Computed values

SnCuZr (space group Pnma) was studied in r²SCAN, where its electron-phonon resistivity at 300 K equals 32 uOhm cm.

Within r²SCAN, Nd3As2Se (space group Immm) (remark: 4f moments left out) is found to have a total magnetic moment per atom of 0.0 μ_B/atom.

Within r²SCAN, LaPN2 (space group C2/c) is found to have a density of 4.69 g/cm^3, an E_hull (compound itself excluded from the hull) of 203 meV per atom and a cohesive energy (E_coh) of 5.39 eV per atom.

the In3Pd2Y3 (10-10) surface (space group P-62m) was studied in r²SCAN, where its surface energy per unit area equals 1.2 J/m².

Te2SO7 (space group Pmn21) was studied in r²SCAN+rVV10, where its bulk modulus equals 38 GPa.

Within r²SCAN, Mo6PbS8 Chevrel phase is found to have an E_f of -0.8 eV per atom.

Within r²SCANh, MgInGaO4 (space group R3m) is found to have a calculated Eg of 3.6 eV.

Within an optimally tuned hybrid (PBE-based), α-Si3N4 is found to have a calculated smallest vertical gap minus fundamental gap at the optimally tuned hybrid level of 0.07 eV, a tuned short-range exact-exchange admixture of 29.4 % and a spread of the Wannier function used for tuning of 1.23 Å².